Simulation summary

crystal	symmetry	case	theory	remark	result
tetragonal Br1 I1 Sr1	P4/nmm, no. 129	pressurized to 0.5 GPa	PET-OMat-S (machine-learned potential)	-	V/N 38.4 Å3/atom
Cu3Au-type ZrIr3	-	-	revPBE	-	theoretical band gap 0.00 eV
cubic Co1 Rh1	Fd-3m, no. 227	-	DFT-PBE	doubtful: it includes the strain energy of another functional's geometry	ΔE relative to the R-3m configuration -25.27 meV per atom
tetragonal N2 Sc1 Y1	P4/mmm, no. 123	-	DFT-PBE	-	lowest ω_opt(Γ) (< 0 if imaginary) -153.8 cm^-1